{"compound": "purple gold (AuAl2)", "system": "(311) slab, 16.3 Å film", "method": "vdW-DF2", "work function [eV]": 4.82}
{"compound": "Mg6La2Ge3", "space_group": "P-62m", "method": "DFT-PBEsol", "formation energy [eV atom⁻¹]": -0.44}
{"compound": "Ta4Mo3(0001) surface", "space_group": "R-3m", "system": "13.1 Å film", "method": "optB88-vdW", "remark": "doubtful: it includes the strain energy of another functional's geometry", "specific surface energy [J/m²]": 2.95}
{"compound": "V8Al4CN3", "space_group": "P-3m1", "system": "point defect Fe_Al (site 2 of 2), 25% Fe", "method": "DFT-r2SCAN", "density of states N(E) averaged over approximately EF ± 0.4 eV [states/eV per atom]": 0.624, "spin polarisation in the vicinity of the Fermi level [%]": -1.91, "net spin magnetisation per cell [μ_B]": 1.741, "largest local magnetic moment (spin contribution) [μ_B]": 2.750}
{"compound": "Nb2WSi3Ge3", "space_group": "C2", "method": "HSEsol", "density of states N(E) averaged over approximately EF ± 0.4 eV [states/eV per atom]": 0.228, "polycrystalline shear modulus in the Voigt-Reuss-Hill approximation [GPa]": 155.7, "Young's modulus E in the Hill approximation [GPa]": 371.1, "highest Gamma-point phonon wavenumber of the calculated cell [1/cm]": 388.7, "Poisson's ratio from the Hill-averaged bulk and shear moduli": 0.191, "longitudinal sound velocity vl (polycrystalline) [km/s]": 6.918}
{"compound": "Ti4InGa(100) surface", "space_group": "C2/m", "system": "13.5 Å film", "method": "DFT-r2SCAN", "specific surface energy [J/m²]": 2.34}
{"compound": "Ba2AuN2", "space_group": "P-1", "system": "neutral N vacancy, 30-atom cell, from the pure elements", "method": "DFT-HSE06", "remark": "doubtful: it includes the strain energy of another functional's geometry", "defect formation enthalpy ΔHf [eV]": 0.57}
{"compound": "YbAu3(100) surface", "space_group": "Pmmn", "system": "4.9 Å film", "method": "DFT-r2SCAN", "work function [eV]": 4.33}
{"compound": "Sr2SnO4 (strontium orthostannate)", "space_group": "P4_2/ncm", "system": "point defect Sc_Sr, 1 in 8", "method": "DFT-HSE06", "remark": "doubtful: it includes the strain energy of another functional's geometry", "energy of substitution [eV]": 0.58}
{"compound": "ZrNbCGe(11-20) surface", "space_group": "P-3m1", "system": "8.1 Å film", "method": "DFT-HSE06", "computed band gap [eV]": 0.00}
{"compound": "Mg6SSe5", "space_group": "C2/m", "system": "(010) surface, 5.7 Å film", "method": "HSEsol", "computed Eg^dir [eV]": 1.025}
{"compound": "NbVP", "space_group": "P31m", "method": "AM05", "density of states N(E) averaged over approximately EF ± 0.4 eV [states/eV per atom]": 0.633}
{"compound": "HfTi2O", "system": "film with its surfaces parallel to the (100) planes, about 9 Å thick (on the ordered crystal's own axes)", "method": "HSEsol+SOC", "computed band gap [eV]": 0.00}
{"compound": "La2Pt5Zn5", "space_group": "Pmmm", "system": "point defect V_Zn^0 (next to 4 Pt and 4 Zn), 24-atom cell", "method": "DFT-r2SCAN", "density of states N(E) averaged over approximately EF ± 0.4 eV [states/eV per atom]": 0.428}
{"compound": "Cu2Al(001) surface", "space_group": "Cmcm", "system": "10.6 Å film", "method": "mBEEF", "density of states N(E) averaged over approximately EF ± 0.2 eV [states/eV per atom]": 0.269}
{"compound": "Ni6Zn2C", "space_group": "Fm-3m", "method": "r2SCAN+rVV10", "density of states N(E) averaged over approximately EF ± 0.2 eV [states/eV per atom]": 0.185}